First-principles data

[DFT-HSE06] B4 ZnO, Mn substitutional on Zn, charge +1, spin 2, about Cs symmetry, nucleus: O with 1 Mn at 1.94 Å and 3 Zn at 2.00 to 2.02 Å, 1.94 Å from the atom with the most spin: isotropic ¹⁷O hyperfine coupling a = -9.98 MHz, axial ¹⁷O hyperfine coupling b (A∥ = a + 2b) = 1.87 MHz, quadrupole coupling eQVzz/h of ¹⁷O = -1.18 MHz, field-gradient asymmetry η = 0.35, net spin on the atom (in its Voronoi cell) = 0.075 electrons, net s spin on the atom (in its PAW sphere) = 0.004 electrons
[r2SCAN on HSE06 geometries] monoclinic HfO2, interstitial Ta, charge 0, spin 1/2, about C1 symmetry, nucleus: O with 4 Hf at 2.11 to 2.26 Å, 3.29 Å from the atom with the most spin (remark: in a test radical the isotropic part was over 25% off the all-electron value): isotropic ¹⁷O hyperfine coupling a = -19.9 MHz, axial ¹⁷O hyperfine coupling b (A∥ = a + 2b) = -3.81 MHz
[DD-PBE0 on HSE06 geometries] monoclinic ZrO2 (P21/c, #14), pair made of a vacant O site and interstitial H, charge -2, spin 1/2, on the O site with 4 Zr at a mean 2.21 Å, about C1 symmetry, nucleus: O with 3 Zr at 2.05 to 2.15 Å, 5.19 Å from the atom with the most spin: isotropic ¹⁷O hyperfine coupling a = -7.69 MHz, axial ¹⁷O hyperfine coupling b (A∥ = a + 2b) = -1.00 MHz, quadrupole coupling eQVzz/h of ¹⁷O = -0.89 MHz, net spin on the atom (in its Voronoi cell) = 0.009 electrons
[PBEsol on HSE06 geometries] α-quartz SiO2, interstitial Au, charge +2, spin 1/2, about C2 symmetry, nucleus: O with 2 Si at 1.62 to 1.66 Å, 2.58 Å from the atom with the most spin, mean of 2 alike: isotropic ¹⁷O hyperfine coupling a = -21.6 MHz, axial ¹⁷O hyperfine coupling b (A∥ = a + 2b) = -6.99 MHz, quadrupole coupling eQVzz/h of ¹⁷O = -4.75 MHz, net spin on the atom (in its Voronoi cell) = 0.043 electrons
[r2SCAN on HSE06 geometries] α-Al2O3, pair made of a Mg substitutional on Al and a vacant O site, charge 0, spin 1/2, about C1 symmetry, nucleus: O with 4 Al at 1.87 to 1.99 Å, 1.94 Å from the atom with the most spin (remark: in a test radical the isotropic part was over 25% off the all-electron value): isotropic ¹⁷O hyperfine coupling a = -20.1 MHz, axial ¹⁷O hyperfine coupling b (A∥ = a + 2b) = -4.93 MHz
[DD-PBE0 on HSE06 geometries] ordered Hf0.5Zr0.5O2 (Pc, #7), pair made of an O self-interstitial and an O self-interstitial, polar orthorhombic phase, Hf and Zr in alternate (001) planes, charge -1, spin 1/2, about C1 symmetry, nucleus: O with 1 O at 1.43 Å, 1 Hf at 2.09 Å and 2 Zr at 2.14 to 2.82 Å, part of the defect, 2.75 Å from the atom with the most spin (remark: this charge is never the stable one): isotropic ¹⁷O hyperfine coupling a = 0.72 MHz, axial ¹⁷O hyperfine coupling b (A∥ = a + 2b) = -0.26 MHz, quadrupole coupling eQVzz/h of ¹⁷O = -18.5 MHz, net spin on the atom (in its Voronoi cell) = -0.001 electrons